Calculated properties

DFT-HSE06 predicts that S-substitutional F in freestanding ML 1T-PtS2 (remark: such sites, shapes and spins missed their lab check) has a nearest-neighbor distance of the F atom (to Pt) in the -1 charge state of 2.02 Å and a Bader charge on F (q = -1) of -0.68 e. DFT-HSE06 gives a divacancy (V2) (V_Ge–V_Ge) in diamond-cubic germanium (space group Fd-3m) (at the measured lattice, charge -2, spin 1, about C2h symmetry, nucleus: Ge with 3 Ge at 2.48 to 2.52 Å, with the most spin, mean of 4 alike) (remark: the ground state is unsure; probably depends on the cell's size) a Voronoi spin population of the atom of 0.152 electrons, a local s-channel spin population (PAW-sphere projection) of 0.034 electrons, a p-orbital spin population in the atom's PAW sphere of 0.058 electrons and a d-orbital spin population in the atom's PAW sphere of 0.001 electrons. DFT-PBEsol gives the band of the Si-O stretch of OH bonded to Si (one mode per cell) at the reacting site before the step O-H* + SiMe3(NMe2) → O-SiMe3* + HNMe2 on (OH + H)/Si(100)-(2×1) with one pair on every dimer and all pairs oriented alike along the row (cell area 1.2 nm²) (remark: not checked against measurements; rough, from few k-points) an IR intensity per cell summed over both in-plane directions of 89 km/mol. r2SCAN+rVV10 gives monoclinic P21/c ZrO2 doped with 6.25% Ge on the cation sites (in-plane lattice fixed to the polar phase's (001) plane at +2% biaxial strain, most stable orientation of this phase, one Zr30Ge2O64 special quasirandom structure) an effective coordination number around Ge of 5.3, a d_mean(Ge), bond length of 1.911 Å, an effective coordination number around Zr of 6.5, a d_mean(Zr), bond length of 2.133 Å, an effective coordination number around O of 3.2 and a d_mean(O), bond length of 2.117 Å. B2GP-PLYP-D3(BJ)//ωB97X-D3(BJ) predicts that the gas-phase dissociative electron attachment e⁻ + RhCp(CO) → RhCp⁻ + CO (remark: not checked against measurements; a ground state's spin is unsure) has a thermochemical onset at 0 K of 1.66 eV. r2SCAN ΔSCF on r2SCAN+rVV10 geometries gives a Cl atom (in Cl3Hf; bonded to Hf, and to 2 Mo of the surface) of reacted HfCl4 (split into Cl3Hf (on Mo and O) and Cl (on Mo)) on (110) surface of molybdenum with a 2×1 superstructure of oxygen in threefold hollows at half-monolayer coverage (coverage 0.89 × 10¹⁴ cm⁻²) (remark: not checked against measurements; other products may be lower) a Cl 2p3/2 CLS vs. Hf-bonded Cl in gas-phase HfCl4 (WF of the adsorbate-free surface added) of -2.04 eV, an initial-state term of ΔE_B(Cl 2p3/2) relative to Cl attached to Hf in HfCl4 gas, after adding the work function Φ of the adsorbate-free surface of 0.57 eV and a final-state term of ΔBE(Cl 2p3/2) vs. Cl bonded to Hf in gas-phase HfCl4, after adding the work function Φ of the adsorbate-free surface of -2.61 eV. HSE06 on r2SCAN geometries gives an In atom (bonded to 5 O at 2.08 to 2.26 Å) in underdense amorphous InGaZnO4 of density 4.75 g/cm³ (pristine, quenched model 7) (remark: such values missed their lab check, which had only other elements; a learned potential made the glass) a ¹¹⁵In quadrupole coupling C_Q (eQV_zz/h) of 230 MHz. LAK predicts that shandite-type Rh3Pb2Se2 (after r2SCAN structural relaxation) has a ⟨v_F⟩ of 3.86 ×10⁵ m/s.